Simulation summary

r2SCAN+rVV10 predicts that a surface Ru atom (bonded to 9 Ru, and to 2 C of the adsorbate; 0.1 Å above the adsorbate-free surface's top heavy atom) beside intact adsorbed 2,2,6,6-tetramethyl-3,5-heptanedione (enol) on adsorbate-free Ru(0001) (coverage 0.63 per nm²) has a d_min(Ru–Ru) of 2.62 Å, a maximum bond distance r_max(Ru–Ru) of 2.86 Å, a shortest Ru–C_ads bond distance of 2.14 Å and a d_max(Ru–C) to the adsorbate of 2.28 Å.